Calculated properties

crystal; symmetry; system; theory; remark; isotropic ²⁷Al hyperfine coupling a [MHz]; axial ²⁷Al hyperfine coupling b (A∥ = a + 2b) [MHz]
wurtzite AlN; P63mc; Be on Al's site next to Ca on Al's site, charge -1, spin 1/2, about C1 symmetry, nucleus: Al with 4 N at 1.88 to 1.90 Å, 4.35 Å from the atom with the most spin; r²SCAN on HSE06 geometries; the isotropic part lacks core polarization; 11.2; 3.16
alpha-Al2O3; R-3c; Hf on Al's site next to Zr on Al's site, charge -1, spin 1/2, about C1 symmetry, nucleus: Al with 6 O at 1.82 to 1.99 Å, 3.5 Å from the atom with the most spin; PBEsol on HSE06 geometries; the isotropic part lacks core polarization; 29.1; 0.48